Computed values

clean NiSi(010) surface (indexed in Pnma with b as the shortest axis), surface Si atom (bonded to 4 Ni and Si, and to Si of the adsorbate; 0.1 Å above the adsorbate-free surface's top heavy atom; one of 2 alike) beside intact adsorbed SiCl2, coverage 0.89 × 10¹⁴ cm⁻² by PBEsol ΔSCF on r2SCAN+rVV10 geometries (remark: its lab check passed, but had no case like this; the thin slab distorts; the surface is metastable, as it has a lower form; at best metastable, as a reacted form is lower) => Si 2p3/2 core-level binding energy relative to EF (calibrated against one experimental peak) 99.29 eV, XPS chemical shift of Si 2p3/2 from the substrate component -0.48 eV
hydroxylated ZnO(10-10) surface of wurtzite with 3.0 terminal OH, 3.0 bridging OH and 3.0 H2O molecules per nm², Si atom (in Cl3Si; bonded to 3 Cl, and to O of the surface) of the adsorbed product of the step O-H* + SiCl4 → O-SiCl3* + HCl, coverage 0.75 × 10¹⁴ cm⁻² by PBEsol ΔSCF on r2SCAN+rVV10 geometries (remark: its lab check passed, but had no case like this; the product may have lower forms) => Si 2p3/2 core-level binding energy (CLBE, from the surface's pre-adsorption vacuum level, aligned to one measured peak) 107.57 eV
Si(100)-(2×1), with one OH and one H on each dimer, and every OH on the same side of the row, Si atom (in F2Si; bonded to 2 F, and to O and Si of the surface) of reacted SiF2 (turned into F2HOSi (with OH from the slab, on Si)), coverage 0.85 per nm² by PBEsol ΔSCF on r2SCAN+rVV10 geometries (remark: its lab check passed, but had no case like this; the surface is metastable, as it has a lower form; other products may be lower) => Si 2p3/2 core-level binding energy (CLBE, from the surface's pre-adsorption vacuum level, aligned to one measured peak) 106.58 eV, XPS chemical shift of Si 2p3/2 from the substrate component 2.87 eV
bare CoSi2(111), ending in a Si-Co-Si trilayer, surface Si atom (bonded to 3 Co and 2 Si, and to Cl of the adsorbate; level with the adsorbate-free surface's top heavy atom; one of 2 alike) beside intact adsorbed GaCl3, coverage 0.91 per nm² by PBEsol ΔSCF on r2SCAN+rVV10 geometries (remark: its lab check passed, but had no case like this; partly dissociated, with a bond stretched by over 18%; at best metastable, as a reacted form is lower) => Si 2p3/2 core-level binding energy relative to EF (calibrated against one experimental peak) 99.85 eV, XPS chemical shift of Si 2p3/2 from the substrate component 0.27 eV
bare W(110), Si atom (in SiH; bonded to H, and to 4 W of the surface) of the adsorbed product of the step SiH2* → SiH* + H* (earlier: SiH4 dissociates at its bond to H, then the fragment gives H to the face), coverage 0.88 per nm² by r2SCAN ΔSCF on r2SCAN+rVV10 geometries (remark: its lab check passed, but had no case like this; the product may have lower forms) => Si 2p3/2 core-level binding energy relative to EF (calibrated against one experimental peak) 98.61 eV
pristine Pt(111), Si atom (in C5H16NSi2; bonded to N and 2 C, and to Pt of the surface) of reacted SiMe3(NHSiMe3) (split into C5H16NSi2 (on Pt) and CH3 (on Pt)), coverage 0.94 × 10¹⁴ cm⁻² by r2SCAN ΔSCF on r2SCAN+rVV10 geometries (remark: its lab check passed, but had no case like this; other products may be lower) => Si 2p3/2 core-level binding energy relative to EF (calibrated against one experimental peak) 100.04 eV
α-quartz SiO2(10-10) bearing 7.6 vicinal Si-OH per nm², Si atom (in SiH3; bonded to 3 H, and to O of the surface) of the adsorbed product of the step O-H* + SiH3(NiPr2) → O-SiH3* + HNiPr2, coverage 0.76 × 10¹⁴ cm⁻² by PBEsol ΔSCF on r2SCAN+rVV10 geometries (remark: its lab check passed, but had no case like this; the product may have lower forms) => Si 2p3/2 core-level binding energy (CLBE, from the surface's pre-adsorption vacuum level, aligned to one measured peak) 107.30 eV, XPS chemical shift of Si 2p3/2 from the substrate component -1.23 eV
bare MgO(100), Si atom (bonded to H and 3 Cl, and to O of the surface) of intact adsorbed SiHCl3, coverage 0.71 per nm² by r2SCAN ΔSCF on r2SCAN+rVV10 geometries (remark: its lab check passed, but had no case like this; a bond of the surface opens) => Si 2p3/2 core-level binding energy (CLBE, from the surface's pre-adsorption vacuum level, aligned to one measured peak) 107.13 eV
β-Si3N4(10-10) (4.5 NH2/nm², 4.5 NH/nm²), surface Si atom (bonded to 3 N, and to O of the adsorbate; 1.8 Å below the adsorbate-free surface's top heavy atom) beside the adsorbed product of the step NH2* + HCOOH → O2CH* + NH3, coverage 0.76 × 10¹⁴ cm⁻² by PBEsol ΔSCF on r2SCAN+rVV10 geometries (remark: its lab check passed, but had no case like this; the product may have lower forms) => Si 2p3/2 core-level binding energy (CLBE, from the surface's pre-adsorption vacuum level, aligned to one measured peak) 106.12 eV, XPS chemical shift of Si 2p3/2 from the substrate component 0.66 eV
pristine (110) facet of rutile-type SnO2, Si atom (in C3H9Si; bonded to 3 C, and to O of the surface) of reacted SiMe3Cl (split into C3H9Si (on O) and Cl (on Sn)), coverage 0.78 × 10¹⁴ cm⁻² by r2SCAN ΔSCF on r2SCAN+rVV10 geometries (remark: its lab check passed, but had no case like this; other products may be lower) => Si 2p3/2 core-level binding energy (CLBE, from the surface's pre-adsorption vacuum level, aligned to one measured peak) 106.65 eV
bare Si0.5Ge0.5(100), with buckled dimers (p(2×2)), surface Si atom (bonded to 3 Ge, and to O of the adsorbate; 4.4 Å below the adsorbate-free surface's top heavy atom) beside reacted O3 (split into 3 × O (on Si)), coverage 0.82 per nm² by r2SCAN ΔSCF on r2SCAN+rVV10 geometries (remark: one random arrangement of the alloy; other products may be lower) => Si 2p3/2 core-level binding energy (CLBE, from the surface's pre-adsorption vacuum level, aligned to one measured peak) 105.08 eV, XPS chemical shift of Si 2p3/2 from the substrate component 0.87 eV, initial-state component of the Si 2p3/2 binding energy shift with respect to the substrate line 0.58 eV, final-state relaxation term in BE(Si 2p3/2) − BE(substrate Si 2p3/2) 0.29 eV
Ru(0001), with a quarter layer of O in hcp hollows (2×2), Si atom (bonded to H and 2 N, and to O and Ru of the surface) of intact adsorbed SiH2(NMe2)2, coverage 0.99 per nm² by r2SCAN ΔSCF on r2SCAN+rVV10 geometries (remark: its lab check passed, but had no case like this; at best metastable, as a reacted form is lower; a bond of the surface opens) => Si 2p3/2 core-level binding energy relative to EF (calibrated against one experimental peak) 100.43 eV
distorted, bare (100) slab of cubic TaN, Si atom (bonded to 3 H and Si, and to N of the surface) of intact adsorbed Si2H6, coverage 0.65 × 10¹⁴ cm⁻² by PBEsol ΔSCF on r2SCAN+rVV10 geometries (remark: its lab check passed, but had no case like this; the thin slab distorts; the surface is metastable, as it has a lower form; the slab is probably too thin, so it may be 0.4 eV off; at best metastable, as a reacted form is lower) => Si 2p3/2 core-level binding energy relative to EF (calibrated against one experimental peak) 101.20 eV
hydroxylated anatase TiO2(001) at a terminal OH coverage of 4.7 nm⁻², Si atom (in Cl3Si; bonded to 3 Cl, and to O of the surface) of the adsorbed product of the step O-H* + SiCl4 → O-SiCl3* + HCl, coverage 0.78 × 10¹⁴ cm⁻² by PBEsol ΔSCF on r2SCAN+rVV10 geometries (remark: its lab check passed, but had no case like this; the real surface's full reconstruction is left out; the product may have lower forms) => Si 2p3/2 core-level binding energy (CLBE, from the surface's pre-adsorption vacuum level, aligned to one measured peak) 108.51 eV
HfO2(-111) (monoclinic, hydroxylated, 2.3 terminal OH nm⁻² + 2.3 bridging OH nm⁻²), Si atom (in C5H12CuSi; bonded to 4 C) of the adsorbed product of the step O-H* + Cu(hfac)(vtms) → O-Cu(vtms)* + Hhfac (vtms = vinyltrimethylsilane), coverage 0.76 × 10¹⁴ cm⁻² by r2SCAN ΔSCF on r2SCAN+rVV10 geometries (remark: its lab check passed, but had no case like this; the product may have lower forms) => Si 2p3/2 core-level binding energy (CLBE, from the surface's pre-adsorption vacuum level, aligned to one measured peak) 105.38 eV
TiN(100) (clean surface), Si atom (in H6NSi2; bonded to 3 H and N; one of 2 alike) of the adsorbed product of the step SiH3(NSi2H6) → SiH3* + NSi2H6*, coverage 0.86 × 10¹⁴ cm⁻² by PBEsol ΔSCF on r2SCAN+rVV10 geometries (remark: its lab check passed, but had no case like this; the program warned about the relaxation's electronic state; the product may have lower forms) => Si 2p3/2 core-level binding energy relative to EF (calibrated against one experimental peak) 101.52 eV